According to HSE06-D3(BJ)//r2SCAN+rVV10, the reaction O-H* + Ta(NMe2)5 → O-Ta(NMe2)4* + HNMe2 (Ta(NMe2)5 = pentakis(dimethylamido)tantalum) on a-SiO2 slab with 4.1 surface OH per nm² (1.45 nm² of surface per supercell) (remark: r2SCAN+rVV10 missed its lab check on barriers; a lower path may exist; one patch of a glass that a learned potential made; the slab has a lower form) has a barrier height measured from the adsorbed state of 0.04 eV and a ΔE‡ relative to the separated reactants of -1.24 eV.
According to LDA, lanthanum-doped ZrO2, monoclinic P21/c polymorph, 12.5% cation-site substitution, 3.12% of O sites vacant as compensation (in-plane cell vectors of the polar phase's (111) plane scaled by +2% biaxial strain, own orientation of lowest energy, one special quasi-random Zr28La4O62 cell) (remark: not checked against measurements) has a mean static k value at fixed strain of 22.1, a static κ normal to the film at fixed strain, with the long axis about 55° and the 2-fold axis about 55° off the film normal and the normal in the obtuse angle of 22.0, a one third of the trace of the optical dielectric tensor of 5.34, an ε_min^S (static, smallest principal value) of 20.2, a middle eigenvalue of the static dielectric tensor at fixed strain of 22.2 and a highest principal component of the static clamped-strain permittivity of 23.9.
According to r²SCAN, Ta3B4 (space group Immm, #71) (r2SCAN-relaxed structure, a < b < c) has an average Fermi velocity of 8.09 ×10⁵ m/s.
At the LAK on r2SCAN geometries level, an O atom (bonded to 1 Ga and 2 Zn; 2.83 Å from the defect) at interstitial H (charge -1; as a hydroxyl; nearest metals Zn at 2.5 Å, Zn at 2.5 Å, Zn at 3.2 Å, Ga at 3.6 Å and In at 3.6 Å) in reduced-density amorphous InGaZnO4 (ρ = 4.75 g cm⁻³) (remark: such values missed their lab check; a learned potential made the glass; metals trap two of the electrons, and in HSE06 such forms are almost never as stable as charge +1) shows a C_Q (e²qQ/h) of ¹⁷O of -4.30 MHz.
According to r²SCAN, an O atom (bonded to 1 Ga and 2 Zn at 1.82 to 2.00 Å) in amorphous In-Ga-Zn oxide (In:Ga:Zn = 2:1:1) (defect-free, quenched sample 1) (remark: such values missed their lab check; a learned potential made the glass) has a C_Q (e²qQ/h) of ¹⁷O of -4.71 MHz and a η (EFG) of 0.84.
At the scalar-relativistic ωB97M-V level, a pair of neutral V and Ta atoms in vacuum (b = 0 trajectory on the lowest electronic state found, as a function of relative translational energy) (remark: not checked against measurements) shows a closest-approach distance at 300 eV of 0.833 Å, a closest-approach distance at 1000 eV of 0.622 Å and a closest-approach distance at 3000 eV of 0.4474 Å.
At the ωB97M-V/C-PCM//B3LYP-D4 level, the aqueous reaction Si(OH)3(CH=CH2) + H2O → CH2(=CH2) + Si(OH)4 (undissociated solutes at 1 mol L⁻¹ in pure water, no explicit solvent molecules) (remark: checked against only a few measurements) shows a ΔG of reaction (25 °C) of -109.3 kJ/mol.
At the scalar-relativistic ωB97M-V level, an isolated pair of neutral O and W atoms (lowest electronic state found, relative to the separate atoms) (remark: not checked against measurements; lacks spin-orbit coupling, which matters here) shows a pair potential V(r) at r = 0.8 Å of 145.0 eV, a pair potential V(r) at r = 0.9 Å of 80.72 eV, a pair potential V(r) at r = 1 Å of 43.88 eV, a pair potential V(r) at r = 1.1 Å of 21.83 eV, a pair potential V(r) at r = 1.2 Å of 8.530 eV and a pair potential V(r) at r = 1.3 Å of 0.585 eV.
According to HSE, interstitial Ga in MgO (space group Fm-3m) (in the lowest form on its migration path) (remark: a rival form or path lies close; not checked against measurements) has an isotropic elastic dipole in charge state +3 with the Fermi level at the VBM (positive for lattice expansion) of 31.4 eV.
At the rev-vdW-DF2 level, the reaction Ru(PhEt)* → Ru(cyclo[C(CH2CH2)CHCHCHCHCH])* + H* on Ru(10-15) (PhEt: ethylbenzene) (remark: this method missed its lab check) shows an activation barrier relative to the adsorbed reactant of 0.41 eV.
According to harmonic transition-state theory on optB88-vdW//rev-vdW-DF2, the reaction MoH2Cp2* + H* → MoH2(Cp)* + CpH* on Si-terminated Mo3Si(110) (remark: the same calculation in rev-vdW-DF2 missed its lab check on barriers; the saddle is only one stage's, and another may be higher; DFT didn't follow the whole path) has a log10 of the forward rate constant in s⁻¹ at 200 °C, per site at unit coverages of 6.9, a log10 of the forward rate constant in s⁻¹ at 300 °C, per site at unit coverages of 8.0, a log10 of the forward rate constant in s⁻¹ at 400 °C, per site at unit coverages of 8.8 and a log10 of the backward rate constant in site⁻¹ s⁻¹ at 300 °C and unit coverages of -4.4.
At the PBEsol on r2SCAN geometries level, the twin lamella three spacings thick on (111) in ZnTe (space group F-43m) (both faces together) (remark: not checked against measurements) shows a planar fault energy of 20.8 mJ/m².
According to r²SCAN, the Ta-H pair (Ta on Cu's site and interstitial H) in Cu (copper) (space group Fm-3m, #225) (separated by 1.91 Å, 3 host atoms adjacent to both, 3 Cu around H, 108-site supercell) has an excess relaxation volume of the pair over the two separated defects combined of 1.6 Å³, a maximum host-atom displacement of 0.18 Å, a partial charge on tantalum from Bader analysis of 1.22 e, a minimum Ta-Cu distance of 2.58 Å, a displacement of Ta from the ideal lattice site of 0.03 Å and a partial charge on hydrogen from Bader analysis of -0.36 e.
At the CCSD(T)//ωB97X-D3(BJ) level, the gas-phase dissociative ionization e⁻ + BH2(tBu) → BH(tBu) + H⁺ + 2 e⁻ (remark: not checked against measurements) shows a thermodynamic threshold (T = 0 K) of 18.05 eV.
At the HSE level, As on Cd's site in wurtzite CdSe (space group P63mc) (with the pure elements as reservoirs) (remark: not checked against measurements) shows a ΔH_f (E_F = E_VBM + E_g/2) of 2.25 eV, a most stable charge state with the Fermi level at midgap of 1 e, a ΔE_f(q = +2) with the Fermi energy at the VBM of 1.36 eV and a ΔE_f(q = +1) with the Fermi energy at the VBM of 1.46 eV.
According to r2SCAN+rVV10, MoCl5 adsorbed on amorphous TiO2 with 4.1 OH per nm² (1.46 nm² cell) (remark: includes a surface proton's move; one patch of a glass that a learned potential made) has a μ_cell(after adsorption) − μ_cell(before adsorption), positive for the positive end outward of -0.73 e Å, a zero-point energy (ZPE) contribution to the adsorption energy of 0.05 eV and an adsorption entropy ΔS_ads at 250 °C and 1 bar, harmonic approximation of -199 J/(mol K).